| Compound | Case | Method | Remark | C_Q(¹⁷O) [MHz] |
|---|---|---|---|---|
| underdense amorphous InGaZnO<sub>4</sub> of density 4.75 g/cm³ | O atom (bonded to 1 In, 1 Ga and 1 Zn; 3.38 Å from the defect) at interstitial H (charge -1; as a hydroxyl; nearest metals Ga at 2.3 Å, Zn at 2.4 Å, In at 2.6 Å, Zn at 2.9 Å and In at 3.0 Å) | LAK on r2SCAN geometries | such values missed their lab check; a learned potential made the glass; metals trap two of the electrons, and in HSE06 such forms are almost never as stable as charge +1 | 5.25 |